Relaxed structures from a DFT study of these cases:
- an O vacancy with added H near the interface of monoclinic HfO2(001) on amorphous SiO2
- an O vacancy near the interface of monoclinic HfO2(001) on amorphous SiO2

They can include metastable forms and reference structures, such as a clean host or a free molecule. Learned potentials proposed many of the starting structures, and made any amorphous part.

A periodic cell (HHf50O177Si39, charge +3), relaxed in r2SCAN:
267
Lattice="11.4649 0 0 0.1224 11.5557 0 0 0 26.6217" pbc="T T T"
O 0.54 4.097 0.05
O 10.507 1.836 0.098
O 2.878 8.659 0.11
O 7.939 8.84 0.116
O 3.473 11.338 0.105
O 1.167 6.76 0.187
O 6.138 4.152 0.276
O 2.79 2.298 0.526
O 9.649 5.291 0.544
O 0.577 9.328 0.49
O 7.454 0.282 0.612
Hf 5.663 11.407 0.694
O 5.41 6.983 0.8
Hf 3.486 6.792 1.033
Hf 9.988 9.013 0.982
Hf 0.787 2.241 1.215
Hf 7.755 4.5 1.223
Hf 9.154 0.792 1.397
Hf 4.703 3.189 1.398
Hf 0.121 5.579 1.582
Hf 2.407 10.114 1.563
Hf 6.81 7.988 1.669
O 1.193 0.321 1.783
O 8.292 2.686 1.777
O 3.598 4.887 1.76
O 5.848 9.732 1.89
O 10.643 7.363 2.009
O 5.468 1.439 2.364
O 10.132 10.689 2.403
O 0.91 3.781 2.545
O 7.744 6.166 2.453
O 3.291 8.366 2.584
O 10.806 1.752 2.733
O 8.602 8.67 2.721
O 6.292 4.024 2.806
O 1.706 6.292 2.791
O 3.854 10.964 2.807
O 3.547 2.854 3.245
O 10.334 5.124 3.235
O 8.143 0.564 3.273
O 1.24 9.74 3.277
O 5.895 7.593 3.499
Hf 0.21 0.009 3.659
Hf 7.136 2.292 3.676
Hf 2.613 4.619 3.702
Hf 9.496 6.978 3.71
Hf 4.843 9.357 3.769
Hf 3.969 1.057 4.045
Hf 1.768 7.941 4.139
Hf 8.665 10.31 4.093
Hf 10.855 3.354 4.152
Hf 6.318 5.69 4.162
O 1.933 0.788 4.422
O 8.848 3.041 4.496
O 4.318 5.404 4.467
O 6.653 10.05 4.466
O 11.228 7.565 4.572
O 5.865 1.328 5.037
O 1.302 3.638 5.104
O 8.222 5.931 5.112
O 10.544 10.554 5.056
O 3.643 8.262 5.17
O 11.14 1.472 5.34
O 6.597 3.799 5.377
O 2.054 6.082 5.412
O 8.947 8.391 5.375
O 4.384 10.728 5.404
O 3.589 2.055 5.915
O 1.365 8.976 5.948
O 8.277 11.313 5.927
O 10.49 4.38 5.965
O 5.955 6.601 6.045
Hf 1.584 1.747 6.288
Hf 8.478 4.054 6.344
Hf 10.845 8.629 6.348
Hf 6.294 10.969 6.315
Hf 3.926 6.37 6.364
Hf 9.902 0.42 6.712
Hf 5.318 2.778 6.692
Hf 0.76 5.071 6.784
Hf 7.709 7.334 6.767
Hf 3.103 9.661 6.767
O 8.955 2.232 7.144
O 4.357 4.557 7.141
O 6.712 9.118 7.098
O 2.135 11.451 7.056
O 11.294 6.863 7.243
O 6.188 1.074 7.657
O 1.642 3.367 7.715
O 10.87 10.281 7.663
O 8.572 5.652 7.771
O 3.995 7.951 7.778
O 0.087 1.299 7.953
O 7.006 3.629 7.996
O 2.422 5.937 8.054
O 9.323 8.203 8.051
O 4.794 10.51 8.051
O 8.793 0.065 8.53
O 4.26 2.474 8.52
O 11.141 4.716 8.633
O 2.006 9.311 8.555
O 6.655 7.017 8.673
Hf 7.897 1.862 8.906
Hf 5.685 8.765 8.913
Hf 1.07 11.129 8.881
Hf 3.302 4.245 8.972
Hf 10.215 6.516 9.072
Hf 4.665 0.694 9.253
Hf 0.146 2.903 9.372
Hf 7.093 5.186 9.433
Hf 9.369 9.829 9.371
Hf 2.475 7.557 9.46
O 2.706 0.268 9.655
O 7.311 9.575 9.781
O 9.623 2.43 9.879
O 5.083 4.905 9.879
O 0.512 7.119 9.934
O 11.246 10.129 10.216
O 6.536 0.781 10.275
O 2.018 3.195 10.302
O 8.944 5.375 10.413
O 4.436 7.873 10.422
O 0.462 0.999 10.545
O 7.308 3.265 10.535
H 5.154 10.216 10.615
O 2.843 5.637 10.659
O 9.661 7.926 10.743
O 4.303 1.654 11.056
O 2.1 8.795 11.183
O 8.98 10.956 11.159
O 11.245 3.858 11.275
Hf 2.313 1.205 11.528
O 6.702 6.113 11.545
Hf 9.205 3.62 11.6
Hf 4.721 5.847 11.689
Hf 11.547 8.249 11.735
Hf 7.109 10.473 11.657
Hf 10.641 0.011 11.85
Hf 6.128 2.174 11.818
Hf 3.882 9.37 11.939
Hf 1.557 4.578 12.02
O 3.068 11.089 12.244
Hf 8.411 7.005 12.388
O 7.531 8.753 12.402
O 5.002 3.845 12.515
O 1.457 6.876 12.592
O 10.984 9.847 12.719
O 9.655 1.661 12.819
O 2.527 2.879 12.841
O 7.228 0.672 12.899
O 7.616 3.072 13.047
O 5.453 10.511 13.043
O 0.76 0.623 13.12
O 9.356 4.945 13.101
O 4.007 7.66 13.051
O 10.481 7.081 13.183
O 3.26 5.354 13.297
O 4.755 1.57 13.59
Si 3.974 3.083 13.57
Si 2.703 6.843 13.645
Si 8.264 1.716 13.679
O 0.489 4.826 13.654
Si 10.58 5.598 13.967
Si 5.034 0.032 14.248
O 1.608 9.792 14.249
O 8.078 6.939 14.365
Si 0.867 11.274 14.463
O 10.807 11.045 15.02
O 3.853 3.481 15.078
O 2.271 7.375 15.103
O 3.933 10.973 15.057
O 8.204 1.68 15.292
O 6.147 0.241 15.376
O 8.948 9.15 15.511
O 10.409 5.397 15.554
Si 1.594 8.787 15.554
O 1.559 0.405 15.694
Si 8.228 7.701 15.78
O 11.501 8.659 15.932
Si 10.339 9.807 15.986
Si 6.882 1.384 16.252
Si 2.928 11.109 16.314
O 5.985 2.734 16.41
O 6.765 7.892 16.401
Si 4.595 3.582 16.506
O 2.433 9.595 16.689
O 4.776 5.163 16.756
O 9.051 6.945 16.973
Si 10.266 5.884 17.099
O 3.463 0.333 17.545
O 3.531 2.981 17.545
O 10.217 10.378 17.47
O 0.173 6.597 17.569
O 4.567 7.715 17.632
O 7.188 0.785 17.712
Si 6.067 8.338 17.78
Si 4.21 6.152 17.92
O 6.284 9.928 17.858
O 2.632 5.984 18.107
O 10.01 4.725 18.235
Si 3.088 1.684 18.384
O 1.509 1.661 18.684
Si 7.02 11.082 18.727
Si 1.226 6.379 18.776
Si 10.059 10.592 19.058
O 4.997 5.675 19.248
O 6.652 7.723 19.175
O 8.462 10.669 19.358
O 10.731 0.377 19.456
O 1.38 7.732 19.626
O 3.981 1.72 19.709
Si 10.723 4.399 19.694
O 0.667 5.198 19.724
Si 0.385 1.472 19.843
O 10.766 9.371 19.861
O 5.955 11.381 19.901
O 11.03 2.846 19.962
Si 6.154 6.458 20.052
O 7.406 5.497 20.334
Si 0.741 8.931 20.471
O 1.817 10.154 20.451
Si 4.821 0.783 20.712
O 9.816 4.871 20.953
O 1.179 1.026 21.209
O 5.473 6.843 21.488
O 3.675 0 21.586
O 5.828 1.717 21.55
Si 8.344 5.027 21.56
Si 2.191 11.261 21.588
O 5.207 4.21 21.99
O 0.537 8.499 22.03
O 7.747 3.61 22.139
Si 6.248 3.023 22.369
Si 5.034 5.719 22.561
O 8.31 6.18 22.733
O 1.695 10.633 23.028
O 3.549 5.868 23.133
Si 0.749 9.339 23.388
O 6.077 2.537 23.923
O 5.987 5.829 23.872
Si 7.385 6.587 24.007
O 10.781 9.779 23.989
O 10.146 0.688 24.326
O 7.111 8.155 24.274
O 11.254 2.98 24.409
O 1.692 4.714 24.356
O 8.279 10.411 24.497
O 3.562 1.449 24.606
Si 3.202 5.193 24.561
O 1.363 8.41 24.572
O 10.684 5.492 24.76
Si 9.809 10.76 24.791
Si 4.827 2.469 24.907
O 4.115 3.914 24.98
Si 0.321 4.361 25.056
Si 11.108 1.606 25.193
Si 7.28 9.407 25.289
O 8.112 6.017 25.36
O 1.142 1.069 25.677
O 5.96 10.211 25.733
O 3.383 6.226 25.76
Si 9.667 6.2 25.785
Si 2.772 1.101 25.978
O 10.126 7.712 26.018
Si 1.392 8.247 26.164
O 5.238 1.855 26.384
O 9.942 10.773 26.429

A periodic cell (HHf50O177Si39, charge +4, net moment 1 μB), relaxed in r2SCAN:
267
Lattice="11.4649 0 0 0.1224 11.5557 0 0 0 26.6217" pbc="T T T"
O 0.536 4.098 0.034
O 10.51 1.833 0.111
O 1.252 6.746 0.131
O 2.907 8.669 0.106
O 7.955 8.817 0.126
O 3.441 11.337 0.07
O 6.18 4.178 0.296
O 2.774 2.295 0.519
O 9.662 5.282 0.524
O 0.591 9.314 0.461
O 7.38 0.335 0.65
O 5.35 7.037 0.74
Hf 5.494 11.4 0.814
Hf 9.997 8.982 0.983
Hf 3.465 6.826 1.126
Hf 0.802 2.231 1.204
Hf 7.793 4.457 1.228
Hf 9.228 0.763 1.433
Hf 4.754 3.211 1.375
Hf 0.116 5.542 1.584
Hf 6.807 7.932 1.643
Hf 2.377 10.109 1.557
O 1.189 0.309 1.782
O 8.303 2.617 1.776
O 3.635 4.895 1.753
O 5.899 9.699 1.909
O 10.693 7.341 2.005
O 5.509 1.423 2.344
O 7.747 6.141 2.434
O 10.171 10.656 2.428
O 0.921 3.762 2.538
O 3.294 8.372 2.59
O 10.803 1.72 2.731
O 8.627 8.635 2.715
O 3.932 10.98 2.698
O 6.327 3.983 2.816
O 1.736 6.282 2.762
O 8.146 0.512 3.249
O 3.582 2.841 3.227
O 10.335 5.091 3.203
O 1.267 9.733 3.282
O 5.884 7.554 3.474
Hf 7.173 2.262 3.685
Hf 2.64 4.598 3.697
Hf 9.513 6.96 3.71
Hf 0.351 11.548 3.686
Hf 4.881 9.338 3.761
Hf 3.989 1.052 4.044
Hf 8.69 10.273 4.108
Hf 10.878 3.331 4.163
Hf 6.339 5.662 4.163
Hf 1.777 7.925 4.158
O 1.967 0.76 4.415
O 8.877 2.995 4.512
O 4.338 5.371 4.47
O 6.68 10.006 4.48
O 11.243 7.539 4.578
O 5.882 1.31 5.025
O 1.328 3.619 5.092
O 8.244 5.918 5.094
O 10.569 10.538 5.08
O 3.663 8.247 5.163
O 11.172 1.456 5.342
O 6.631 3.782 5.384
O 2.074 6.069 5.396
O 8.973 8.379 5.373
O 4.399 10.718 5.365
O 3.613 2.049 5.899
O 10.512 4.385 5.938
O 1.381 8.969 5.939
O 8.296 11.323 5.913
O 5.974 6.598 6.03
Hf 1.611 1.735 6.298
Hf 6.313 10.961 6.314
Hf 8.504 4.037 6.355
Hf 3.947 6.355 6.365
Hf 10.864 8.618 6.365
Hf 9.923 0.403 6.739
Hf 5.34 2.769 6.699
Hf 0.781 5.061 6.783
Hf 7.721 7.33 6.764
Hf 3.127 9.644 6.763
O 4.393 4.55 7.145
O 6.749 9.123 7.108
O 2.169 11.441 7.063
O 9.022 2.237 7.191
O 11.324 6.857 7.249
O 6.217 1.065 7.653
O 1.657 3.357 7.701
O 8.586 5.651 7.746
O 10.901 10.261 7.7
O 4.022 7.94 7.774
O 0.119 1.275 7.957
O 7.039 3.609 7.999
O 2.444 5.923 8.041
O 4.816 10.502 8.027
O 9.34 8.198 8.052
O 8.796 0.032 8.52
O 4.271 2.459 8.507
O 2.017 9.287 8.528
O 11.134 4.694 8.603
O 6.673 7.016 8.659
Hf 7.926 1.842 8.933
Hf 5.71 8.765 8.921
Hf 1.112 11.103 8.888
Hf 3.326 4.24 8.981
Hf 10.221 6.504 9.066
Hf 4.694 0.684 9.25
Hf 0.163 2.904 9.369
Hf 7.108 5.183 9.424
Hf 9.367 9.807 9.411
Hf 2.521 7.547 9.463
O 2.74 0.236 9.664
O 7.327 9.56 9.822
O 5.112 4.894 9.879
O 0.541 7.077 9.942
O 9.658 2.301 9.986
O 6.551 0.789 10.275
O 2.022 3.202 10.282
O 11.252 10.124 10.271
O 8.967 5.335 10.354
O 4.464 7.877 10.413
O 0.504 1.011 10.522
O 7.338 3.265 10.532
O 2.879 5.634 10.647
H 5.152 10.234 10.609
O 9.701 7.893 10.732
O 4.32 1.667 11.036
O 2.118 8.798 11.14
O 11.245 3.867 11.247
O 8.988 11.013 11.151
Hf 2.358 1.204 11.529
O 6.734 6.138 11.543
Hf 9.204 3.664 11.608
Hf 4.744 5.855 11.688
Hf 0.146 8.152 11.699
Hf 7.127 10.492 11.697
Hf 10.593 0.254 11.795
Hf 6.134 2.192 11.82
Hf 3.865 9.391 11.935
Hf 1.546 4.584 12.039
O 3.056 11.104 12.279
O 5.015 3.864 12.499
Hf 8.405 7.036 12.473
O 7.612 8.816 12.463
O 10.983 9.924 12.511
O 1.48 6.808 12.559
O 2.539 2.885 12.83
O 7.251 0.712 12.905
O 9.655 1.752 12.884
O 3.996 7.666 13.032
O 5.458 10.543 13.048
O 0.721 0.63 13.091
O 7.598 3.122 13.06
O 9.37 4.999 13.085
O 10.518 7.117 13.217
O 3.291 5.34 13.3
O 4.767 1.608 13.569
Si 3.978 3.126 13.567
Si 2.706 6.825 13.626
Si 8.238 1.777 13.717
O 0.463 4.763 13.655
Si 10.605 5.603 13.986
Si 5.006 0.068 14.241
O 1.537 9.733 14.167
O 8.052 6.92 14.406
Si 0.821 11.228 14.395
O 10.72 10.921 14.809
O 3.856 11.058 15.01
O 3.848 3.49 15.081
O 2.238 7.35 15.072
O 8.175 1.712 15.321
O 6.105 0.272 15.383
Si 1.562 8.761 15.514
O 10.421 5.431 15.572
O 8.897 9.126 15.559
O 1.428 0.328 15.683
Si 8.18 7.672 15.825
O 11.474 8.655 15.919
Si 10.299 9.789 15.952
Si 6.844 1.406 16.272
Si 2.864 11.112 16.284
O 5.965 2.764 16.43
O 6.715 7.863 16.436
Si 4.571 3.603 16.52
O 2.431 9.573 16.616
O 4.746 5.182 16.774
O 9.01 6.922 17.013
Si 10.249 5.892 17.126
O 10.268 10.498 17.38
O 3.377 0.34 17.516
O 3.503 2.99 17.545
O 0.136 6.633 17.615
O 7.151 0.799 17.724
O 4.513 7.733 17.656
Si 6.015 8.352 17.799
O 6.241 9.943 17.85
Si 4.168 6.166 17.939
O 2.591 5.979 18.112
O 10.006 4.719 18.248
Si 3.055 1.692 18.378
O 1.483 1.704 18.7
Si 7.008 11.077 18.72
Si 1.202 6.392 18.805
Si 10.074 10.624 18.986
O 6.594 7.761 19.207
O 4.951 5.698 19.274
O 8.474 10.646 19.279
O 10.715 0.4 19.461
O 3.985 1.688 19.677
Si 10.7 4.412 19.718
O 1.398 7.734 19.666
O 10.789 9.381 19.749
O 0.642 5.215 19.758
Si 0.363 1.496 19.859
O 5.983 11.372 19.931
O 11.003 2.864 20.009
Si 6.107 6.487 20.072
O 7.363 5.528 20.349
Si 0.729 8.962 20.445
O 1.813 10.177 20.448
Si 4.825 0.781 20.706
O 9.781 4.903 20.965
O 1.171 1.048 21.217
O 5.809 1.742 21.546
O 5.434 6.86 21.52
O 3.675 0.013 21.59
Si 8.31 5.064 21.568
Si 2.189 11.285 21.582
O 5.156 4.221 22.022
O 0.461 8.573 22.013
O 7.71 3.651 22.159
Si 6.22 3.042 22.373
Si 5.013 5.731 22.588
O 8.273 6.225 22.741
O 1.692 10.661 23.029
O 3.531 5.887 23.189
Si 0.745 9.372 23.378
O 6.054 2.555 23.932
O 5.965 5.832 23.902
Si 7.352 6.614 24.02
O 10.818 9.79 24.089
O 1.665 4.628 24.321
O 7.019 8.171 24.319
O 10.103 0.685 24.352
O 11.18 2.975 24.407
O 1.408 8.415 24.528
O 8.278 10.379 24.5
O 3.531 1.495 24.58
Si 3.151 5.132 24.552
O 10.686 5.504 24.74
Si 9.79 10.758 24.824
Si 4.818 2.471 24.925
Si 0.282 4.342 25.038
O 4.12 3.942 25.059
Si 11.082 1.602 25.193
Si 7.275 9.411 25.322
O 8.112 6.06 25.363
O 1.124 1.079 25.664
O 3.2 6.217 25.785
Si 9.67 6.206 25.77
O 6.019 10.289 25.836
Si 2.757 1.12 25.948
O 10.173 7.698 26.032
Si 1.436 8.274 26.116
O 5.2 1.84 26.396
O 9.862 10.8 26.482

A periodic cell (HHf50O177Si39, charge +4, net moment 1 μB), relaxed in r2SCAN:
267
Lattice="11.4649 0 0 0.1224 11.5557 0 0 0 26.6217" pbc="T T T"
O 0.542 4.096 0.029
O 10.514 1.83 0.096
O 1.27 6.742 0.139
O 2.913 8.671 0.117
O 7.954 8.814 0.117
O 3.447 11.335 0.073
O 6.169 4.179 0.287
O 2.778 2.291 0.52
O 9.662 5.274 0.522
O 0.593 9.308 0.473
O 7.384 0.328 0.639
O 5.343 7.024 0.747
Hf 5.499 11.395 0.804
Hf 9.995 8.979 0.975
Hf 3.454 6.819 1.129
Hf 0.802 2.228 1.197
Hf 7.784 4.455 1.216
Hf 9.229 0.761 1.419
Hf 4.748 3.209 1.373
Hf 0.117 5.542 1.579
Hf 6.802 7.931 1.636
Hf 2.379 10.108 1.565
O 3.617 4.885 1.745
O 1.185 0.304 1.776
O 8.291 2.609 1.754
O 5.886 9.693 1.899
O 10.685 7.337 1.997
O 5.504 1.417 2.338
O 7.744 6.137 2.427
O 10.168 10.653 2.415
O 0.919 3.758 2.534
O 3.29 8.362 2.597
O 10.797 1.72 2.717
O 8.621 8.633 2.703
O 3.926 10.974 2.708
O 6.321 3.982 2.804
O 1.73 6.28 2.767
O 8.15 0.513 3.245
O 3.589 2.842 3.237
O 10.341 5.094 3.205
O 1.275 9.735 3.301
O 5.891 7.555 3.475
Hf 7.164 2.257 3.672
Hf 2.631 4.592 3.697
Hf 9.504 6.957 3.699
Hf 0.342 11.546 3.677
Hf 4.872 9.33 3.762
Hf 3.982 1.046 4.043
Hf 8.68 10.267 4.095
Hf 10.87 3.327 4.154
Hf 6.333 5.657 4.154
Hf 1.773 7.917 4.167
O 1.958 0.772 4.4
O 8.866 3.012 4.483
O 4.329 5.382 4.453
O 6.667 10.015 4.464
O 11.234 7.548 4.564
O 5.878 1.304 5.019
O 1.321 3.611 5.091
O 8.238 5.912 5.09
O 10.559 10.53 5.061
O 3.66 8.243 5.169
O 11.159 1.449 5.324
O 6.617 3.777 5.369
O 2.065 6.058 5.397
O 8.953 8.37 5.358
O 4.386 10.707 5.374
O 3.607 2.022 5.915
O 10.504 4.361 5.945
O 8.285 11.292 5.913
O 5.968 6.574 6.032
O 1.38 8.922 5.983
Hf 1.6 1.723 6.289
Hf 8.49 4.037 6.341
Hf 6.302 10.95 6.31
Hf 3.94 6.352 6.358
Hf 10.845 8.606 6.355
Hf 9.908 0.402 6.714
Hf 5.338 2.762 6.688
Hf 0.769 5.048 6.784
Hf 7.714 7.318 6.761
Hf 3.122 9.642 6.777
O 2.119 11.41 7.026
O 8.968 2.218 7.132
O 4.364 4.536 7.125
O 6.709 9.096 7.084
O 11.297 6.834 7.229
O 6.2 1.053 7.644
O 1.659 3.343 7.703
O 10.884 10.259 7.666
O 8.576 5.636 7.751
O 4.006 7.922 7.777
O 0.094 1.286 7.938
O 7.019 3.611 7.987
O 2.429 5.915 8.044
O 9.333 8.19 8.026
O 4.797 10.495 8.038
O 8.812 0.057 8.516
O 4.301 2.474 8.521
O 11.158 4.696 8.628
O 2.062 9.313 8.62
O 6.67 7.007 8.671
Hf 7.912 1.849 8.907
Hf 5.696 8.75 8.915
Hf 1.073 11.116 8.88
Hf 3.316 4.221 8.962
Hf 10.219 6.5 9.067
Hf 4.675 0.685 9.245
Hf 0.151 2.879 9.37
Hf 7.104 5.169 9.431
Hf 9.38 9.812 9.367
Hf 2.475 7.511 9.455
O 2.699 0.332 9.586
O 7.321 9.592 9.746
O 9.631 2.423 9.874
O 5.084 4.904 9.872
O 0.507 7.115 9.919
O 11.27 10.098 10.223
O 6.549 0.782 10.266
O 2.036 3.166 10.287
O 8.961 5.349 10.384
O 4.436 7.871 10.432
O 0.462 0.978 10.533
O 7.312 3.258 10.529
H 5.189 10.198 10.613
O 2.837 5.615 10.653
O 9.632 7.936 10.708
O 4.313 1.615 11.063
O 8.992 10.959 11.136
O 11.269 3.813 11.291
O 2.101 8.667 11.271
Hf 2.316 1.178 11.511
O 6.709 6.081 11.545
Hf 9.216 3.623 11.605
Hf 7.126 10.489 11.635
Hf 4.732 5.829 11.694
Hf 11.473 8.298 11.722
Hf 6.134 2.173 11.815
Hf 10.642 0.021 11.867
Hf 1.588 4.534 11.992
Hf 3.98 9.351 11.979
O 3.004 10.983 12.086
Hf 8.369 7.028 12.425
O 7.453 8.748 12.364
O 4.986 3.834 12.513
O 1.495 7.016 12.571
O 10.952 9.866 12.73
O 9.657 1.663 12.825
O 2.526 2.858 12.839
O 7.232 0.678 12.895
O 7.621 3.079 13.04
O 5.442 10.531 13.036
O 0.787 0.625 13.113
O 9.403 4.946 13.086
O 4.064 7.636 13.086
O 10.451 7.131 13.162
O 3.231 5.368 13.271
O 4.748 1.558 13.594
Si 3.972 3.06 13.578
O 0.561 5.024 13.599
Si 8.265 1.724 13.686
Si 2.733 6.863 13.671
Si 10.587 5.658 13.955
Si 5.046 0.033 14.268
O 1.616 9.814 14.258
O 8.071 6.941 14.371
Si 0.877 11.294 14.475
O 10.82 11.078 15.03
O 3.847 3.499 15.071
O 2.274 7.394 15.112
O 3.939 10.966 15.056
O 8.204 1.697 15.295
O 6.164 0.246 15.381
O 10.443 5.42 15.536
O 8.955 9.166 15.474
Si 1.59 8.812 15.561
O 1.585 0.437 15.688
Si 8.232 7.723 15.776
O 11.497 8.679 15.928
Si 10.334 9.83 15.98
Si 6.884 1.402 16.262
Si 2.936 11.125 16.321
O 5.978 2.748 16.394
O 6.776 7.911 16.41
Si 4.591 3.602 16.505
O 4.77 5.183 16.749
O 2.429 9.617 16.7
O 9.072 6.969 16.957
Si 10.283 5.909 17.089
O 3.481 0.354 17.541
O 3.532 3 17.544
O 10.191 10.385 17.466
O 0.19 6.618 17.562
O 4.573 7.734 17.63
O 7.181 0.812 17.724
Si 6.072 8.361 17.784
Si 4.211 6.173 17.919
O 6.287 9.951 17.862
O 2.636 6.005 18.118
O 10.017 4.753 18.226
Si 3.092 1.702 18.385
O 1.513 1.672 18.677
Si 7.017 11.103 18.738
Si 1.229 6.405 18.781
Si 10.052 10.615 19.052
O 5 5.691 19.246
O 6.647 7.749 19.186
O 10.73 0.398 19.443
O 8.458 10.698 19.371
O 1.381 7.757 19.636
O 3.982 1.743 19.712
Si 10.72 4.424 19.689
O 0.66 5.231 19.733
Si 0.38 1.494 19.831
O 11.031 2.872 19.949
O 10.76 9.395 19.856
O 5.949 11.399 19.91
Si 6.147 6.481 20.053
O 7.394 5.518 20.345
Si 0.733 8.96 20.467
O 1.813 10.179 20.458
Si 4.818 0.804 20.717
O 9.807 4.888 20.953
O 1.171 1.058 21.205
O 5.457 6.855 21.495
O 3.669 0.029 21.595
O 5.825 1.733 21.567
Si 8.339 5.053 21.564
Si 2.184 11.296 21.583
O 5.181 4.218 22.009
O 0.517 8.538 22.033
O 7.734 3.644 22.16
Si 6.242 3.041 22.377
Si 5.032 5.73 22.566
O 8.297 6.215 22.738
O 1.683 10.675 23.032
O 3.548 5.883 23.167
Si 0.76 9.369 23.385
O 6.07 2.567 23.939
O 5.977 5.836 23.884
Si 7.368 6.611 24.01
O 10.815 9.775 24.072
O 10.122 0.677 24.338
O 1.671 4.656 24.321
O 7.038 8.169 24.304
O 11.208 2.97 24.397
Si 3.165 5.14 24.536
O 1.421 8.427 24.545
O 8.282 10.385 24.493
O 3.54 1.493 24.579
O 10.684 5.493 24.737
Si 9.799 10.754 24.811
Si 4.826 2.474 24.922
O 4.12 3.941 25.048
Si 0.292 4.342 25.033
Si 11.096 1.597 25.182
Si 7.282 9.41 25.311
O 8.114 6.054 25.36
O 1.134 1.073 25.663
O 3.229 6.229 25.769
Si 9.671 6.199 25.768
O 6.022 10.285 25.825
Si 2.766 1.117 25.947
O 10.177 7.69 26.028
Si 1.441 8.273 26.13
O 5.203 1.84 26.394
O 9.871 10.795 26.469
